Computed values

Q: What does r2SCAN meta-GGA give for Mn3N2 (I4/mmm) (+2% biaxial strain in the (001) plane) (remark: not the ground state)?
A: The magnetic moment per atom is 1.80 μB/atom.

Task: estimate the MACE-MPA-0 (machine-learned potential) result for YRu3AlSn (P6/mmm).
Answer: ΔE relative to the P-6m2 configuration 19.58 meV atom⁻¹

Task: estimate the HSE06+D3 result for C2H8MgN2O4Se2 (P2_1/c) (at 8 GPa).
Answer: cell volume per atom 9.7 A^3/atom

Q: What does SCAN give for Li2MnCl4 (I-4)?
A: The highest spin magnetic moment among all atomic sites is 4.387 Bohr magnetons.

Q: What does mBJ give for B1 PbS (+0.5% biaxial strain in the (110) plane)?
A: The calculated energy band gap is 1.16 eV.
When unstrained PbS (cubic, Fm-3m) is measured, the band gap is 0.41 eV (298 K).

Task: estimate the GFN1-xTB (tight binding) result for Si6C5Sn (P3m1).
Answer: density of electronic states g(E) within roughly 0.4 eV on either side of the Fermi level 0.268 states/eV per atom

Task: estimate the r2SCAN meta-GGA result for WRhNi2 (P4/mmm) (on the lattice of TaRhNi2).
Answer: density of electronic states g(E) within roughly 0.2 eV on either side of the Fermi level 0.866 states/eV per atom, Fermi-surface average of vF 2.730 10⁵ m/s, spin polarization P close to the Fermi level 33.23 %, Voigt–Reuss–Hill shear modulus 89.52 GPa, Young's modulus (Voigt–Reuss–Hill average) 239.4 GPa and elastic constant C11 366.2 GPa

Q: What does WC give for Ba4PbSeI2 (P2/m) (-4.5% biaxial strain in the (001) plane)?
A: The cell volume per atom is 39.5 A^3/atom.

Q: What does optB86b-vdW give for C22H2F10O2Se3 (P-1) (remark: doubtful)?
A: The electron effective mass is 7.78 m_e.

Q: What does HSE06 hybrid DFT give for BaCu2TiS4 (I222)?
A: The E_form is -1.26 eV per atom.

Task: estimate the vdW-DF2 result for Li2SiSe2S (Cmc2_1).
Answer: E_form -1.02 eV per atom

Task: estimate the MS-B86bl result for SrMg2InGe (I4mm) (at 1.5 GPa).
Answer: density of electronic states g(E) within roughly 0.2 eV on either side of the Fermi level 0.263 states/eV per atom

Task: estimate the r2SCAN meta-GGA result for IrB2 (Pmmn).
Answer: d_max from Ir to its first coordination shell 2.257 Å

Task: estimate the HSE12s result for RhNi2Cu2Al5 (P4mm) (-0.5% biaxial strain in the (001) plane).
Answer: density of electronic states g(E) within roughly 0.2 eV on either side of the Fermi level 0.231 states/eV per atom

Task: estimate the GGA-PBEsol result for Ag2As2S7 (C2/m).
Answer: E_form 0.22 eV per atom

Q: What does vdW-DF2 give for Ga7AlTe8 (P3m1)?
A: The cell volume per atom is 35.1 A^3/atom.

Q: What does DFT-LDA give for CaSn2Te3 (Immm)?
A: The Voigt–Reuss–Hill shear modulus is 27.91 GPa, the Young's modulus (Voigt–Reuss–Hill average) is 70.46 GPa, the ν_VRH is 0.262, the polycrystalline longitudinal elastic wave velocity vl is 3.833 km s⁻¹ and the transverse elastic wave velocity in the polycrystal is 2.177 km s⁻¹.

Task: estimate the r2SCAN meta-GGA result for Ga2ZrO5 (Cmcm).
Answer: electron effective mass 0.39 m_e

Task: estimate the MACE-MPA-0 (machine-learned potential) result for Fe6PtPdNi2 (P4mm).
Answer: E_form -0.03 eV per atom

Task: estimate the optPBE-vdW result for Mn2Co3Ni5 (P4/mmm).
Answer: density of electronic states g(E) within roughly 0.2 eV on either side of the Fermi level 1.317 states/eV per atom, spin polarization P close to the Fermi level -17.34 % and highest spin magnetic moment among all atomic sites 1.705 Bohr magnetons

Q: What does HSE06 hybrid DFT give for HfFeMg4 (F-43m) (remark: not the ground state)?
A: The magnetic moment per atom is 0.11 μB/atom.

Task: estimate the SevenNet-0 (machine-learned potential) result for NbRh2Co (P4/mmm).
Answer: elastic constant C44 66.65 GPa, ν_VRH 0.385, polycrystalline longitudinal elastic wave velocity vl 5.649 km s⁻¹, transverse elastic wave velocity in the polycrystal 2.445 km s⁻¹ and Debye temperature from elastic constants 340.4 K

Task: estimate the MS-PBEl result for Co2PdGeSi2 (P4/mmm) (at 12 GPa).
Answer: magnetic moment per atom 0.24 μB/atom

Task: estimate the PBEsol+D3(BJ) result for KLiTlSb (R3m).
Answer: minimum optical phonon frequency ω_min at the Γ point (imaginary modes negative) 90.76 cm-1